- gas-phase dissociative electron attachment e⁻ + GaCl2(NMe3) → GaCl(NMe3) + Cl⁻: B2GP-PLYP-D3(BJ)//ωB97X-D3(BJ) (remark: not checked against measurements) thermodynamic threshold (T = 0 K) -0.84 eV
- monoclinic Hf0.5Zr0.5O2, space group P21/c, doped with gallium (6.25% of cation sites) and containing 1.56% compensating oxygen vacancies, ε_xx = ε_yy = -1% referred to the polar phase's (111) plane, this phase's own lowest-energy orientation, one SQS realization, Hf15Zr15Ga2O63: PBEsol (remark: not checked against measurements; the monoclinic phase is strongly distorted) pseudocubic short-axis length 5.051 angstrom, intermediate-length cell edge in the pseudocubic setting 5.130 angstrom, longest pseudocubic lattice constant 5.339 angstrom
- a-InGaZnO4 at a low density of 5.53 g/cm³, O atom (bonded to 1 In and 2 Ga; 3.51 Å from the defect) at interstitial H (charge -1; as a hydroxyl; nearest metals Ga at 2.3 Å, Ga at 2.4 Å, Ga at 3.0 Å, Ga at 3.0 Å and Ga at 3.1 Å): r2SCAN (remark: not checked against measurements; a learned potential made the glass; metals trap two of the electrons, and in HSE06 such forms are almost never as stable as charge +1; includes a lasting rearrangement of the glass; without the cell's charged background, about 0.2 eV higher per unit of positive charge; with the core hole its sign may differ) O 1s binding energy shift in the initial-state approximation, relative to the O mean in the pristine film -0.02 eV, ΔE_B(O 1s, initial state) with respect to the same site in the defect-free cell -0.10 eV
- a Si dangling bond (backed by one Ge, one O and one Si) near the interface of HfO2/SiO2 on Si0.5Ge0.5(001) strained to Si, 0.6 Å into the Si0.5Ge0.5 from interface 1, the upper (001) face of Si0.5Ge0.5 against SiO2: HSE06 (remark: one site in one model) total spin magnetic moment (q = +1) 0.00 Bohr magnetons, shortest bond distance from the Si atom, to a neighbouring O, charge state +1 1.609 angstrom, IAO partial charge on Si (charge state +1) 0.85 e